* Ru(0001), with a quarter layer of O in hcp hollows (2×2), intact adsorbed AlMe2(OiPr), coverage 0.99 per nm²: r²SCAN on r²SCAN+rVV10 geometries work function with the adsorbate 4.94 eV
* clean (001) face of TiSi2 in the C54 structure, surface Ti atom (bonded to 8 Si, and to Xe of the adsorbate; 0.1 Å below the adsorbate-free surface's top heavy atom) beside reacted XeF2 (split into Xe (on Ti) and 2 × F (on Ti)), adsorbate coverage of 0.64 per nm²: PBEsol ΔSCF on r²SCAN+rVV10 geometries (remark: its lab check passed, but had no case like this; the thin slab distorts; the surface is metastable, as it has a lower form; its calibration, in a metal, may not carry over; other products may be lower) core-level Ti 2p3/2 binding energy (from the Fermi level, calibrated to one measured line) 453.68 eV
* a-In-Zn-O (cation ratio In:Zn = 1:3), In atom (bonded to 5 O; 3.60 Å from the defect) at an O vacancy (charge 0; the missing O was bonded to 3 In and 1 Zn; nearest metals In at 2.0 Å, In at 2.0 Å, In at 2.7 Å, Zn at 2.7 Å and Zn at 2.9 Å): r2SCAN (remark: not checked against measurements; a learned potential made the glass; it may ionize in a larger cell; with the core hole its sign may differ) initial-state In 1s binding-energy shift (relative to its element's mean in the defect-free film) 0.27 eV, initial-state In 1s binding-energy shift (relative to the same atom without the defect) -0.04 eV
* unsupported (010) nanosheet comprising 6 cationic layers of orthorhombic Pca21-HfO2, polar c axis, coverage of 1 H2O per 26 Å² on each face: LDA on r²SCAN+rVV10 geometries (remark: not checked against measurements) energy relative to the bulk monoclinic (P21/c) phase and free H2O at 0 K 246.4 meV per cation, energy of the crystal that it was cut from relative to the bulk monoclinic (P21/c) phase 48.6 meV per cation
* fluorinated wurtzite ZnO (10-10) surface with an F coverage of 11.9 nm⁻², ligand transfer F* + HCOOH → HCOO* + HF, which hands HCOO to a top Zn atom (originally bonded to 4 F and 1 O), 1.34 nm² surface cell: RPBE//r²SCAN+rVV10 (remark: not checked against measurements; the surface is metastable, as it has a lower form) adsorption energy before reaction (negative if bound) -0.16 eV, reaction energy (from the separated reactants to the separated products) 0.32 eV, reaction energy (from the separated reactants to the adsorbed products, before desorption) 0.44 eV, desorption energy of the gaseous product -0.13 eV
* 3C-SiC, N(i) defect, 3C polytype, charge +2, spin 1/2, about C2v symmetry, nucleus: C with 4 Si at 1.83 to 1.90 Å, 2.72 Å from the atom with the most spin, mean of 4 alike: HSE06 isotropic ¹³C hyperfine coupling a 7.66 MHz, axial ¹³C hyperfine coupling b (A∥ = a + 2b) 2.29 MHz, net spin on the atom (in its Voronoi cell) 0.018 electrons, net s spin on the atom (in its PAW sphere) 0.001 electrons, net p spin on the atom (in its PAW sphere) 0.010 electrons
* Cu (space group Fm-3m), B(i) defect, energetically preferred site, B with 6 neighboring Cu: r2SCAN (remark: rough, from a coarse k-mesh) relaxation volume 10.2 Å³
* gaseous TiCl, name: titanium monochloride: ωB97M-V without VV10//ωB97X-D3(BJ) (remark: not checked against measurements) mean static electronic polarizability 15.5 Å³
* a-InGaZnO (In:Ga:Zn = 2:2:1), In atom (bonded to 5 O at 2.06 to 2.20 Å) (the lower in coupling of 2 such), quenched sample no. 5, free of defects: HSE06 on r²SCAN geometries (remark: such values missed their lab check, which had only other elements; a learned potential made the glass) quadrupole coupling C_Q of ¹¹⁵In -198 MHz
* α-quartz SiO2 (space group P3221), Cu(i) defect, minimum-energy configuration at every charge state: DD-r²SCAN (remark: not checked against measurements) relaxation volume (charge +2, Fermi level at the valence band top) 0.5 Å³, relaxation volume (charge +2, Fermi level at the conduction band bottom) 41.8 Å³
* a free-standing (110) film of 8 cation layers cut from polar orthorhombic (Pca21) ZrO2, polar axis c, with 1 HCl taken up on each face per 37 Å² cell: r²SCAN+rVV10 (remark: not checked against measurements) surface stress along the cell's 5.08 Å edge (positive if tensile) -1.29 N/m, surface stress perpendicular to the cell's 5.08 Å edge (positive if tensile) 0.79 N/m, magnitude of the shear surface stress along the cell's 5.08 Å edge 0.01 N/m
* Mo (space group Im-3m), (110) slab, slab thickness 15.6 Å, 1×1 surface unit cell, geometry optimized, interplanar distance at the cut 2.23 Å, uppermost Mo atom: r2SCAN outward displacement from the bulk site -0.09 Å, lateral displacement from the bulk site 0.00 Å, Bader charge -0.06 e, shortest Mo-Mo distance 2.646 Å
* first transition state in the aqueous cleavage of the Al-O bond of [Al(OH)3-OSi(OH)3]⁻ (a cluster model of a silicate of Al) by HF with H3O⁺, 3 further explicit waters, etchant at 1 mol/L, its parts already together, a path on which the metal first binds the new group; at this point: Al-F forms: ωB97M-V/SMD//B3LYP-D4 Al-O Wiberg bond order (bond to the leaving group) 0.59, intrinsic atomic orbital charge on the central Al 1.55 e, intrinsic atomic orbital charge on the leaving O -1.07 e, Al-F Wiberg bond order (forming bond) 0.12
* gaseous MgI(OH), name: hydroxoiodomagnesium: CCSD(T)//ωB97X-D3(BJ) (remark: not checked against measurements) vertical ionization energy 9.75 eV, adiabatic ionization energy 9.46 eV, vertical electron affinity 0.25 eV, adiabatic electron affinity 0.82 eV, anion vertical detachment energy 1.66 eV
* shorted FeCAP made of (001)-oriented Pca21 HfO2 and Mo(110) electrodes, monodomain film of 6 cation layers, body-centered cubic molybdenum strained to match it, abrupt interfaces, cubic fluorite as the nonpolar reference: TASK on r²SCAN+rVV10 geometries (remark: the same calculation in HSE06 missed its lab check; the film is so thin that its interfaces distort its middle) electron barrier (interface that the polarization points away from) 2.45 eV, electron barrier (interface that the polarization points toward) 2.67 eV, hole barrier (interface that the polarization points away from) 3.44 eV, hole barrier (interface that the polarization points toward) 3.22 eV
* 104° asymmetric (2 -3 5)/(-1 0 -1) grain boundary in NiSi (structure type MnP) decorated with C interstitials, site at rank 104 of 147 in descending stability according to a machine-learned interatomic potential, solute atoms per area 0.79 nm⁻²: r²SCAN + Landauer transport (remark: this method missed its lab check on pure metals' clean boundaries; may depend on the cell's size; may not be converged) specific resistance added to the clean boundary's 0.19 fΩ m², specific resistance 2.13 fΩ m², mean electron reflection probability (incident from the (2 -3 5) grain) 54.4 %, mean electron reflection probability (incident from the (-1 0 -1) grain) 57.8 %, Landauer conductance per area 0.2634 ×10¹⁵ S/m²
* amorphous In-Ga-Zn oxide (In:Ga:Zn = 1:1:2), O atom (bonded to 1 In, 1 Ga and 2 Zn; 3.56 Å from the defect) at an O vacancy holding two H (charge +2; as one H on metal and a hydroxyl; the missing O was bonded to 2 In and 2 Zn; nearest metals In at 2.0 Å, Zn at 2.5 Å, In at 2.8 Å, Zn at 3.1 Å and Zn at 3.5 Å): LAK on r²SCAN geometries (remark: such values missed their lab check; a learned potential made the glass) quadrupole coupling C_Q of ¹⁷O -1.96 MHz
* a Si dangling bond (backed by three N) with added Cl near the interface of SiO2 on Si3N4, 6.8 Å into the amorphous Si3N4 from interface 1: HSE06 (remark: one site in one model; this method missed its lab check) isotropic N-14 hyperfine coupling of the atom with the most spin (charge state +1) 38.7 MHz
* single gas-phase pair of neutral In and Ta atoms, lowest state found, E_int/Vnn, with Vnn the nuclear repulsion energy: scalar-relativistic r²SCAN (remark: not checked against measurements; lacks spin-orbit coupling, which matters here) screening function (1.1 Å apart) 0.00368, screening function (1.2 Å apart) 0.00264, screening function (1.3 Å apart) 0.00189, screening function (1.4 Å apart) 0.00135, screening function (1.5 Å apart) 0.000961, screening function (1.6 Å apart) 0.000682
* vacant O site in amorphous InGaZnO4 (270 K/ps quench), EF − E_CBM = 0, Δμ = 0 with respect to ½O2: r2SCAN (remark: a learned potential made the glass; not checked against measurements) standard deviation over samples of the lowest formation energy plus long-range migration barrier (charge +2) 0.15 eV
* CHCCH adsorbed on Rh(111): optB88-vdW//rev-vdW-DF2 (remark: the same calculation in rev-vdW-DF2 missed its lab check) formation energy (against CH4(g) and H2(g)) 3.18 eV
* gas-phase DEA pathway of MoH(CO)3 with MoH(CO)2⁻ as the ionic fragment and CO as the neutral fragment: ωB97M-V//ωB97X-D3(BJ) (remark: not checked against measurements; a ground state's spin is unsure) thermochemical threshold energy at 0 K -0.15 eV
* 4-atom Co nucleus on a Pt(111) substrate, minimum-energy configuration found, non-reacted with the surface: RPBE (remark: the same calculation in r2SCAN+rVV10 missed its lab check) binding energy per atom against isolated adatoms (positive if bound) 0.28 eV, energy to detach one atom as an isolated adatom 0.38 eV, energy per atom relative to the bulk metal 0.66 eV, binding energy per atom against free atoms (positive if bound) 3.69 eV, energy to split into adsorbed clusters of 2 and 2 atoms 0.89 eV
* gaseous RhF4, name: rhodium tetrafluoride: B2GP-PLYP-D3(BJ)//ωB97X-D3(BJ) (remark: not checked against measurements) vertical ionization energy 12.57 eV, vertical electron affinity 4.52 eV, adiabatic electron affinity 4.85 eV, anion vertical detachment energy 5.12 eV
* Si (space group Fd-3m), Sc_Si at the ESF on the (111) plane, charge state -1, relative to its bulk site: PBEsol on rescaled r²SCAN geometries (VASP) (remark: not checked against measurements; a lower structure may be missing) site energy (1.2 Å from the fault's middle, in cubic stacking) -0.367 eV, site energy (2.0 Å from the fault's middle, in hexagonal stacking) 0.001 eV
* a-SiC:H (42 at.% H, Si40C44H60), one NH3 molecule, most favorable site in one cell, center to nearest glass atom 2.42 Å before insertion, shortest contact after insertion 1.77 Å for H–H, no thermal motion: r²SCAN+rVV10 (remark: the glass is a bond-switching model) harmonic wavenumber of the guest with the glass held still (7th highest mode) 240 cm-1, harmonic wavenumber of the guest with the glass held still (8th highest mode) 190 cm-1, harmonic wavenumber of the guest with the glass held still (9th highest mode) 190 cm-1, harmonic wavenumber of the guest with the glass held still (10th highest mode) 170 cm-1, harmonic wavenumber of the guest with the glass held still (11th highest mode) 100 cm-1, harmonic wavenumber of the guest with the glass held still (12th highest mode) 80 cm-1
* TaNiB2 (space group Pnma), r2SCAN structure, axes b < a < c: PBEsol + Boltzmann transport with a constant relaxation time (remark: the same calculation in r2SCAN missed its lab check on Hall coefficients for a constant mean free path; a component's sign depends on the scattering that is assumed; so anisotropic that a polycrystal's value can lie far from the mean) ordinary weak-field Hall coefficient at 295 K (negative if electron-like) (field along a) -5.27 ×10⁻¹⁰ m³/C, ordinary weak-field Hall coefficient at 295 K (negative if electron-like) (field along b) 7.07 ×10⁻¹⁰ m³/C, ordinary weak-field Hall coefficient at 295 K (negative if electron-like) (field along c) 0.347 ×10⁻¹⁰ m³/C, ordinary weak-field Hall coefficient at 295 K (negative if electron-like) (averaged over directions) 0.715 ×10⁻¹⁰ m³/C
* delta-Ni3Sb, in the setting with a < b: r2SCAN (remark: not checked against measurements) ballistic conductance per area (across the (111) plane) 0.896 ×10¹⁵ S/m², ballistic conductance per area (mean over all planes) 0.871 ×10¹⁵ S/m²
* ZrO2 (Pca2₁) doped with Ce at 6.25% of the cation sublattice, film orientation (111), biaxial strain +3%, alloy model: one Zr30Ce2O64 SQS, domain state: single, tensor axes: 1 = long axis, 3 = P direction from the fluorite reference: PBEsol (remark: not checked against measurements) piezoelectric constant e33 -2.21 C/m², piezoelectric constant e31 -3.43 C/m², piezoelectric constant e32 -2.93 C/m², piezoelectric constant e15 -0.35 C/m², piezoelectric constant e24 1.02 C/m²
* the gas-phase dissociative ionization e⁻ + WF6(NHMe2) → WF5(NHMe2)⁺ + F + 2 e⁻: ωB97M-V//ωB97X-D3(BJ) (remark: not checked against measurements) thermochemical threshold energy at 0 K 11.79 eV
* hydrogenated amorphous carbon (a-C:H) with 36% H (modelled as C96H54), one Cl2 molecule, at one cell's lowest site, centred 1.62 Å from the nearest atom of the undisturbed glass, closest contact Cl to H 2.01 Å: r²SCAN+rVV10 (remark: not checked against measurements; the glass is a bond-switching model; for the intact gas, which may also react with the glass) solution energy (from the free gas, negative if bound) 1.59 eV, zero-point correction to the solution energy 0.04 eV
* bare AlN (10-10) substrate, surface Al atom (bonded to 3 N, and to O of the adsorbate; level with the adsorbate-free surface's top heavy atom) beside intact adsorbed MoO2Cl2, adsorbate coverage of 1.08 per nm²: PBEsol ΔSCF on r²SCAN+rVV10 geometries (remark: its lab check passed, but had no case like this; partly dissociated, with a bond stretched by over 18%; its calibration, in a metal, may not carry over; at best metastable, as a reacted form is lower) core-level Al 2p3/2 binding energy (from the vacuum level of the adsorbate-free surface, calibrated to one measured line) 77.78 eV